Calculated properties

4H-SiC, doped with 10^17 cm⁻³ Al, grown at 2175 °C with anion share 1
functional: VASP (PBEsol with hybrid band edges)
log10 of the holes per cm³: 15.16
log10 of the compensating charge per cm³: 14.93
supersaturation: -2.22 eV

gallium-doped silicon grown at 1200 °C with a dopant concentration of 10^20.12 cm⁻³
functional: our DFT code (r2SCAN)
log10 of the holes per cm³: 20.12
log10 of the compensating charge per cm³: 13.26
supersaturation: -0.218 eV

ZnTe, doped with 10^17 cm⁻³ P, grown at 600 °C with anion share 0.9
functional: VASP (PBEsol)
log10 of the holes per cm³: 18.27
acceptor level: 0.0447 eV
supersaturation: -0.451 eV

GaP grown in a hydrogen ambient (10^−2 bar, 700 °C, anion share 0.2) with Zn at a doping level of 10^17.2 cm⁻³ and given a post-growth anneal at 500 °C
functional: VASP (PBEsol with hybrid band edges)
log10 of the holes per cm³: 17.16
acceptor level: 0.0451 eV
log10 of the solubility per cm³: 18.41
supersaturation: -0.437 eV

AlAs with 39% GaAs, doped with 10^18.5 cm⁻³ Be, grown at 720 °C with anion share 0.5
functional: VASP (PBEsol)
log10 of the holes per cm³: 18.34
log10 of the solubility per cm³: 20.00
supersaturation: -0.561 eV

GaSb grown in a hydrogen ambient (10^−1 bar, 500 °C, anion share 0.2) with Zn at a doping level of 10^16.1 cm⁻³ and given a post-growth anneal at 400 °C
functional: VASP (PBEsol)
log10 of the holes per cm³: 19.46
acceptor level: 0.0105 eV
log10 of the solubility per cm³: 20.46
supersaturation: -0.970 eV

SnS, doped with 10^19.6 cm⁻³ Li, grown at 500 °C with anion share 0.8
functional: our DFT code (r2SCAN)
log10 of the holes per cm³: 19.98
acceptor level: 0.00141 eV
log10 of the solubility per cm³: 20.46
supersaturation: -0.264 eV

boron-doped silicon grown at 900 °C with a dopant concentration of 10^20.02 cm⁻³
functional: VASP (PBEsol)
log10 of the holes per cm³: 20.02
supersaturation: 0.101 eV